Simulation summary

BiIn2Sb3Te9 in Cm by BEEF-vdW (remark: doubtful: it includes the strain energy of another functional's geometry) -> formation energy -0.2 eV/atom
trigonal Si2Ta in P3_112, As_Si, 1 out of 18 by MACE-MPA-0 (machine-learned potential) -> substitution energy 0.7 eV
cubic AgGaMgPt in F-43m, In_Mg, 1 out of 8 by TM (remark: doubtful: it includes the strain energy of another functional's geometry) -> substitution energy 0.7 eV
(110)-oriented orthorhombic CuSe3TlZr surface in Cmcm, thickness t = 3.7 Å by HSE06 -> mean distance to the nearest neighbour 2.485 Å, distance between the film's outermost nuclei 2.230 Å, shortest distance between two atoms 2.315 Å
(110)-oriented tetragonal RuSc2Sn surface in P4/mmm, thickness t = 4.5 Å by LDA -> calculated band gap 0.0 eV
(001)-oriented orthorhombic BaMgO2 surface in Pnma, thickness t = 6.0 Å by HSE06 -> electron affinity 1.7 eV
monoclinic Mo2S6W in Cm by r2SCAN+D3(BJ) -> volume 18 Å³/atom
(100)-oriented tetragonal Au2Sn surface in I4/mmm, thickness t = 13.0 Å by HSE06 -> work function 4.5 eV
Ti3CuGa3 in C2/m by PET-OMat-S (machine-learned potential) (remark: without LO-TO splitting) -> highest zone-center phonon 292 cm-1
monoclinic CuSc2Se in P2_1/m, Te_Se, 1 out of 8 by HSE06 -> density of states within about 0.4 eV of the Fermi level 0.474 states/eV per atom
tetragonal SiTiZr in P4/nmm by r²SCAN -> density of states within about 0.4 eV of the Fermi level 0.780 states/eV per atom
SrCaPd4Sn2 in P-6m2, Ba substituting for Ca, 1 in 4 by PBEsol -> substitution energy 0.6 eV
cubic Ni4PdPt in F-43m, neutral v_Ni, 24-atom simulation cell by PBEsol -> density of states within about 0.4 eV of the Fermi level 1.670 states/eV per atom, spin polarisation near the Fermi level -57.75 %, net spin moment of the cell 12.26 μB, largest spin moment on one atom 0.750 μB
(100)-oriented tetragonal Ga3InN4 surface in I-42m, thickness t = 11.6 Å by HISS (remark: doubtful: it includes the strain energy of another functional's geometry) -> surface energy 2.6 J/m2
monoclinic Fe2Ni5 in C2/c by PBEsol -> longitudinal speed of sound in a polycrystal 6.149 km/s, transverse speed of sound in a polycrystal 3.195 km/s, elastic Debye temperature 484.1 K
rhombohedral Co2Si3V in R3m by MS1 -> density of states within about 0.4 eV of the Fermi level 0.468 states/eV per atom
trigonal Nb3V8Zr in P3m1, neutral Nb_V (site 1 of 4), 36-atom simulation cell by r²SCAN -> density of states within about 0.4 eV of the Fermi level 1.128 states/eV per atom
orthorhombic AgF8Ni2Zn in Cmmm by r²SCAN (remark: not the ground state) -> largest spin moment on one atom 1.702 μB
rhombohedral AuCuSn2 in R-3 by r²SCAN -> density of states within about 0.4 eV of the Fermi level 0.325 states/eV per atom
orthorhombic Mg2SSe in Pmmn by PBEsol -> formation energy -1.4 eV/atom
monoclinic N2TaW in Pc by r²SCAN -> formation energy -0.8 eV/atom
(0001)-oriented alpha-quartz O2Si surface in P3_221, thickness t = 9.1 Å by HSE06@PBE -> ionization potential 9.7 eV [observed: O2Si (amorphous): ionisation energy 9.4 eV]
hexagonal Cu3LaNi2 in P6/mmm by PBEsol -> volume 14 Å³/atom
tetragonal Fe7MnNi3Pt3 in P4mm by PBEsol (remark: doubtful: the cell is unstable against strain in DFT) -> elastic constant C11 190.9 GPa, elastic constant C12 -139.9 GPa, elastic constant C13 108.9 GPa, elastic constant C33 273.0 GPa, elastic constant C44 125.3 GPa
rhombohedral B2CoO6Sn in R-3 by mBEEF -> calculated widest gap near the Fermi level 1.803 eV, calculated gap between filled and empty levels 1.803 eV
cubic AgGaSc2 in Fm-3m by vdW-DF -> density of states within about 0.4 eV of the Fermi level 0.836 states/eV per atom
Zn3S2Se in Pm, In substituting for Zn (site 4 of 6), 1 in 12 by r²SCAN -> lattice constant a 6.746 Å, lattice constant b 3.936 Å, lattice constant c 9.646 Å, mean distance from the doped site to its 4 nearest neighbours 2.614 Å, change in volume per atom 3.707 %
AlIn5Ga2Te2Se6 in Pm by HSE06+D3(BJ) (remark: doubtful: it includes the strain energy of another functional's geometry) -> energy of mixing from In3GaTeSe3 and Al3GaTeSe3 in the R3m structure -2.508 meV/atom
(10-10)-oriented trigonal Ca2CdO3 surface in P-3m1, thickness t = 5.9 Å by HSE06 -> surface energy 1.5 J/m2
hexagonal B3Ni7 in P6_3mc, neutral v_Ni (site 3 of 3), 40-atom host supercell, B-rich regime by r2SCAN-L (remark: doubtful: it includes the strain energy of another functional's geometry) -> formation energy 0.8 eV
tetragonal LaPd2Sc in P4/mmm by r2SCAN+SOC -> density of states within about 0.4 eV of the Fermi level 0.804 states/eV per atom
(110)-oriented tetragonal Ir4NiRu4 surface in I4/mmm, thickness t = 11.3 Å by vdW-DF3-opt2 (remark: doubtful: it includes the strain energy of another functional's geometry) -> surface energy 3.6 J/m2